With r²SCAN, we obtain for Ga5As3S3 (Pmm2, No. 25) an average Ga Bader charge of 0.99 e, an average As Bader charge of -0.77 e and an average S Bader charge of -0.88 e.
Calculations on Mg7Zn2Al2 (C2/m) with r²SCAN yield a hyperbolic bandwidth of 0.00 eV and a mean interband ε″ (800–2500 nm) of 89.
Calculations on HfTaV4 (F-43m, No. 216) with r²SCAN yield a magnetic moment of 0.32 μB/atom.
Calculations on indium oxyhydroxide (InO(OH)) (Pmn2_1, No. 31) with r2SCAN with spin–orbit coupling yield a valence-band spin splitting Δ_v of 0.00 meV and a conduction-electron spin splitting of 0.00 meV.
Calculations on Mn2Co2NiPtAl2 (P-4m2, No. 115) with r²SCAN yield a magnetic moment of 1.25 μB/atom.
With r²SCAN, we obtain for Ca2ScSe3 (Fddd, No. 70) a shortest Sc–Se distance of 2.78 Å and a shortest Ca–Se distance of 2.88 Å.
Calculations on YCu6In6 (Immm, No. 71) with r²SCAN yield an Y-4d N(E_F) per eV per Y atom of 0.53, a Cu-3d N(E_F) per eV per Cu atom of 0.062, an In-5s N(E_F) per eV per In atom of 0.046 and an In-5p N(E_F) per eV per In atom of 0.22.
Calculations on Nb2CoIr5 (Amm2, No. 38) with r²SCAN yield a Nb 4d electron count per atom (filled states) of 4.2, a mean energy of the filled niobium 4d states measured from the Fermi level of -3.31 eV, a Co 3d electron count per atom (filled states) of 7.7, a mean energy of the filled cobalt 3d states measured from the Fermi level of -2.30 eV, an Ir 5d electron count per atom (filled states) of 7.9 and a mean energy of the filled iridium 5d states measured from the Fermi level of -3.54 eV.
With r²SCAN, we obtain for YMgPt2P2 (P6_3/mmc, No. 194) a principal component of the electric field gradient at the phosphorus site of -1.75 ×10²¹ V/m² and an EFG asymmetry (P) of 0.00.
With r²SCAN, we obtain for Fe2Ni8Ge (C2/m, No. 12) a computed bandgap of 0.00 eV.
Calculations on the 119Sn Mössbauer spectrum of YMg2Ag2Sn2 (R-3m) with r²SCAN yield a δ_IS (Sn, rel. to CaSnO3 or SnO2) of 1.86 mm/s, a quadrupole splitting (QS) at the Sn site of -0.42 mm/s, a principal component of the electric field gradient at the tin site of 5.02 ×10²¹ V/m² and an EFG asymmetry (Sn) of 0.00.
Calculations on EuScGe (I4/mmm, No. 139) with r²SCAN yield a density of states at the Fermi level of 0.34 per eV per atom.
Calculations on HfPdCu4 (F-43m, No. 216) with r²SCAN yield an imaginary part of the dielectric constant due to interband transitions at 0.5 eV of 106, an imaginary part of the dielectric constant due to interband transitions at 0.75 eV of 63, an imaginary part of the dielectric constant due to interband transitions at 1 eV of 38, an imaginary part of the dielectric constant due to interband transitions at 1.25 eV of 14, an imaginary part of the dielectric constant due to interband transitions at 1.5 eV of 8.3 and an imaginary part of the dielectric constant due to interband transitions at 2 eV of 28.
With r²SCAN, we obtain for CaErO(BO3) (Pnma, No. 62) an electron density-of-states effective mass of 0.57 mₑ, a N_C (300 K) of 1.1e+19 cm^-3, an energy difference between the first and second conduction bands of 0.33 eV, a hole effective mass m_p* of 2.6 mₑ, a valence band DOS mass of 3.1 mₑ and an effective DOS N_v (T = 300 K) of 1.4e+20 cm^-3.
With r²SCAN, we obtain for Hf6C2N3 (P-31m, No. 162) a density of states at the Fermi level of 0.25 per eV per atom.
With r2SCAN+rVV10, we obtain for RaSn3S4 (Pm, No. 6) a computed min. direct gap (incl. SOC) of 1.00 eV.
Calculations on In2GaSnSe6 (C2/c, No. 15) with r2SCAN+rVV10 yield a principal component of the electric field gradient at the indium site of -9.27 ×10²¹ V/m², an EFG asymmetry (In) of 0.43, a magnitude of C_Q(In) of 173 MHz, a highest In NQR frequency of 28.4 MHz, a principal component of the electric field gradient at the gallium site of 4.02 ×10²¹ V/m² and an EFG asymmetry (Ga) of 0.98.
With r²SCAN, we obtain for Ca6MgNi (R-3m, No. 166) a density of states at the Fermi level of 0.64 per eV per atom.
Calculations on CeSmN2 (R-3m, No. 166) with r²SCAN yield a ΔE_f of -1.73 eV per atom.
With HSE, we obtain for KLiSeCl6 (P312, No. 149) a computed bandgap of 3.83 eV.
With r2SCAN+U, we obtain for Li2SrMnCl6 (R3, No. 146) an average Li Bader charge of 0.92 e, an average Sr Bader charge of 1.64 e, an average Mn Bader charge of 1.48 e and an average Cl Bader charge of -0.82 e.
With r²SCAN, we obtain for Ca2Au3Si (Pmm2, No. 25) an average Ca Bader charge of 1.45 e, an average Au Bader charge of -0.99 e and an average Si Bader charge of 0.08 e.
With r²SCAN, we obtain for W3Mo (I4/mmm, No. 139) (remark: metallic, and in good metals electrons carry most of the heat) an electron thermal conductivity k_e at room temperature (WF law) of 130 W/m-K, a K/μ of 2.04, a P-wave velocity V_P of 5.48 km s⁻¹, a transverse sound velocity of 2.98 km s⁻¹, a mean sound speed of 3.33 km s⁻¹, a Debye temperature T_D of 394 K and a minimum lattice thermal conductivity of 1.0 W/m-K.
With r2SCAN+rVV10, we obtain for Eu3Si2As4 (P21/c) an average Eu Bader charge of 1.38 e, an average Si Bader charge of 0.79 e and an average As Bader charge of -1.43 e.